CoNi₂Si₆ [Immm], at 2.5 GPa
functional: DFT (LDA)
density of states within about 0.2 eV of the Fermi level: 0.145 states/eV per atom

TiZrMoSi₆ [P2]
functional: DFT (LDA)
density of states within about 0.2 eV of the Fermi level: 0.273 states/eV per atom

Ir2PtNiSi4 [Pm], -3% biaxial strain in the (001) plane
functional: DFT-PBE
density of states within about 0.2 eV of the Fermi level: 0.208 states/eV per atom

zirconium nitride [P6₃/mmc], -1.5% biaxial strain in the (0001) plane, other dimensions held
functional: DFT (LDA)
density of states within about 0.2 eV of the Fermi level: 0.277 states/eV per atom

TaTiCrC [P3̄m1], on the lattice of TaVCrC
functional: DFT-r2SCAN
density of states within about 0.2 eV of the Fermi level: 0.753 states/eV per atom

WSnS₄ [Cmmm], at 3 GPa
functional: DFT-PBE
density of states within about 0.2 eV of the Fermi level: 0.452 states/eV per atom

MoP2 [C2/m], +2% uniaxial strain along [010], other dimensions held
functional: DFT (LDA)
density of states within about 0.2 eV of the Fermi level: 0.253 states/eV per atom
energy relative to the unstrained cell: 5.641 meV/atom
uniaxial stress, positive in tension: 6.160 GPa

MnNi₃Al₂ [P4/mmm]
functional: DFT-PBEsol
density of states within about 0.2 eV of the Fermi level: 0.540 states/eV per atom
spin polarisation near the Fermi level: -21.06 %
shear modulus (Hill average): 61.54 GPa
Young's modulus (Hill average): 164.9 GPa
elastic constant C11: 196.4 GPa
elastic constant C12: 161.9 GPa

TaVSe5 [I4mm], at 6 GPa
functional: DFT-PBEsol
density of states within about 0.2 eV of the Fermi level: 0.572 states/eV per atom

SnSi2C3 [Imm2], on the lattice of GeSi2C3
functional: DFT-PBE
density of states within about 0.2 eV of the Fermi level: 0.267 states/eV per atom

BaCuP [P6₃/mmc]
functional: vdW-DF
density of states within about 0.2 eV of the Fermi level: 0.064 states/eV per atom

MgGeSi [R3m]
functional: DFT-PBE
density of states within about 0.2 eV of the Fermi level: 0.274 states/eV per atom
mean Fermi velocity: 7.699 10⁵ m/s